DFT results

Formula & System & Functional & Remark & Result \\
\hline
neutral complex [Ca(C2O4)(H2O)6] in water & dodecahedral, singlet, ligand bound by 2 carboxyl O; ligand, in any protonation state: oxalate & ωB97M-V/SMD//B3LYP-D4 with no outer waters & - & q_IAO(Ca) 1.74 e; intrinsic atomic orbital charge on the oxalate ligand -1.90 e; mean IAO charge of the aqua ligands 0.03 e; maximum hydrogen IAO charge 0.424 e \\
gas-phase dissociative ionization e⁻ + Me2CO → CH3CO⁺ + CH3 + 2 e⁻ & parent molecule: acetone & ωB97M-V//ωB97X-D3(BJ) & - & thermodynamic energy threshold E_thr at 0 K 10.50 eV \\
gaseous acetic acid (AcOH) & O atom (bonded to C), gas phase, single molecule & HSE06 ΔSCF on r2SCAN+rVV10 geometries & - & O 1s core ionization energy (vacuum-level reference, calibrated using one measured peak) 538.20 eV; XPS chemical shift of O 1s vs. O bonded to 2 H in H2O(g) -1.70 eV \\
an O vacancy with added NH near the interface of amorphous HfO2 on amorphous InGa3Zn2O8 & 0.7 Å into the amorphous InGa3Zn2O8 from interface 1 & TASK & one site in one model; a metastable level in HSE06; the passivant doesn't stay bonded at the defect; includes a wider rearrangement of the stack; the same calculation in HSE06 missed its lab check & (+4/+3) charge transition level above the a-InGa3Zn2O8 VBM 1.61 eV; (+3/+2) charge transition level above the a-InGa3Zn2O8 VBM 1.46 eV \\
O at an interstitial site in amorphous In-Ga oxide (In:Ga = 1:1 at. ratio) & site that forms a peroxide in charge state 0, with one O bonded to Ga at 2.00 Å and In at 2.16 Å and the other to In at 2.22, 2.34 and 2.53 Å & DFT-HSE06 & a learned potential made the glass; not checked against measurements, and a related check on crystals missed; one site in one model & (2−/0) level relative to the valence band maximum 1.86 eV \\
Si on W's site in amorphous W36Si14N50 & mean over sites & DFT-r2SCAN & not checked against measurements; a learned potential made the glass; the glass settled further at some sites; some hops differ from the host atom's; sites were chosen for an easy hop of the host's atom & binding energy to a neighboring W vacancy (positive = attractive) 0.59 eV \\
beta-silicon nitride & C–Ti defect pair (CN–TiSi), charge -1, on the N site with 3 Si at 1.73 to 1.74 Å, atom: N with 2 Si at 1.68 to 1.69 Å and 1 Ti at 1.91 Å, 1.9 Å from the defect & r2SCAN ΔSCF & such values missed their lab check & nitrogen 1s core-electron binding energy minus its value at the same site in the defect-free lattice -1.42 eV; N 1s BE shift referenced to the mean over N sites in the pristine host -1.72 eV; N 1s initial-state CLS vs. the equivalent site in defect-free bulk -1.11 eV; final-state term of the N 1s CLS (referenced to the equivalent site in the defect-free bulk) -0.31 eV \\
gaseous CH2CHCHO & 10 Pa in N2 diluent (100 Pa) & unimolecular rate theory on ωB97M(2)//PBE0-D3(BJ) & the same calculation in ωB97M-V missed its lab check on main-group rates; faster routes may be missing & log10 of an upper bound on the summed rates of all one-step unimolecular decomposition channels in s⁻¹ at 100 °C -35.4; log10 of an upper bound on the summed rates of all one-step unimolecular decomposition channels in s⁻¹ at 200 °C -24.3; log10 of an upper bound on the summed rates of all one-step unimolecular decomposition channels in s⁻¹ at 300 °C -17.0; log10 of an upper bound on the summed rates of all one-step unimolecular decomposition channels in s⁻¹ at 400 °C -12.0; T at which k_uni,max = 0.01 s⁻¹ (upper bound, all one-step unimolecular decomposition channels) 780 °C \\
Ge-O bond-breaking step in wet etching of GeO2 (modeled by the GeCl(OH)2-OGeH3 cluster) by liquid water & pure water, 3 explicit water molecules added, via the associative pathway & ωB97M-V/C-PCM//B3LYP-D4 & this method missed its lab check; the change with temperature is unreliable & log10 of the Eyring rate constant per bond (s⁻¹) in pure water at 80 °C 8.2; log10 of the Eyring rate constant per bond (s⁻¹) in pure water at 160 °C 7.6 \\
gaseous Ta(NEt)I3 & - & PBE0-D3(BJ) & - & permanent electric dipole moment 2.00 D; HOMO level -7.43 eV; theoretical HOMO-LUMO separation 4.87 eV; zero-point vibrational correction 191.6 kJ mol⁻¹; standard molar entropy at 298 K 482 J/(mol K); harmonic ν̃ of the most intense IR band 1378 cm^-1 \\
the reaction AlH3(N(CH3)3)* → AlH2(N(CH3)3)* + H* on Al/Ni-terminated NiAl(110) & - & rev-vdW-DF2 & this method puts whole depositions too far uphill & reaction energy at infinite separation of the adsorbed species -0.12 eV \\
oxygen substituted for one titanium atom lying 1.3 Å beneath the aluminum-terminated (110) surface of gamma TiAl & orientation in four-atom-cell notation, O does not stay on the site upon relaxation & rev-vdW-DF2 & - & vertical position of O above the clean surface's outermost atoms 0.01 Å; displacement Δr of O from its nominal lattice site 1.91 Å; shortest O–Al distance 1.84 Å; shortest O–Ti distance 1.98 Å; Bader charge on O -1.58 e; Δr_max (host atoms) 0.32 Å \\
gas-phase reaction In(NH2)3 → In(NH2)2 + NH2 & - & a collision-limit estimate on r2SCAN-D4//PBE0-D3(BJ) & not checked against measurements & upper bound on log10(k∞/s⁻¹) at 200 °C -11.3; upper bound on log10(k∞/s⁻¹) at 300 °C -6.2; upper bound on log10(k∞/s⁻¹) at 400 °C -2.5 \\
Hf(NMe2)4 adsorbed on fluorinated rutile TiO2(110), with 5.2 terminal F and 5.2 bridging F per nm² & coverage 0.87 per nm², intact & r2SCAN+rVV10 & the gap nearly closes, so it's sensitive to the cell and method; the surface is metastable, as it has a lower form; at best metastable, as a reacted form is lower in r2SCAN+rVV10 & d_min(Hf_ads-F_surf) 2.08 Å; largest Δr(Hf–N) upon adsorption 0.240 Å \\
polar Pca2₁ phase of ZrO2 with 3.12 cat.% Mg and compensating vacancies on 1.56% of O sites & +1% biaxially strained (001) film, disorder represented by a single Zr31MgO63 SQS, concerted polarization flip, polar and spacer layers exchanging roles & DFT-PBEsol & not checked against measurements; probably an upper bound & barrier height for polarization switching 33.7 meV per formula unit \\
amorphous In-Ga oxide (In:Ga = 1:5) & In atom (neighbours O at 2.06, 2.08, 2.10 and 2.27 Å; nearest metal Ga at 3.02 Å; 1.94 Å from the defect) at an O vacancy (charge +1; the missing O was bonded to 1 In and 2 Ga; nearest metals Ga at 1.7 Å, In at 1.9 Å, Ga at 2.3 Å, Ga at 3.2 Å and Ga at 3.4 Å) & LAK on r2SCAN geometries & not checked against measurements; a learned potential made the glass; the isotropic part lacks core polarization; this form is never the stable one in HSE06 & Fermi contact term for ¹¹⁵In 1074 MHz; weakest principal hyperfine coupling to the indium-115 nucleus 1019 MHz; A_mid(¹¹⁵In) (hyperfine principal value of intermediate magnitude) 1028 MHz; ¹¹⁵In A-tensor principal value (largest by absolute value) 1174 MHz \\